Simulation summary

Within DFT-PBEsol, a neutral O interstitial defect in KCrS2 in R3m (28-atom host supercell) is found to have a computed largest spacing between adjacent energy levels near the Fermi level of 0.883 eV and a computed energy gap between occupied and unoccupied states of 0.883 eV.

YScN2 in C2/m was studied in DD-PBE0, where its computed largest spacing between adjacent energy levels near the Fermi level equals 0.717 eV and its computed energy gap between occupied and unoccupied states equals 0.717 eV.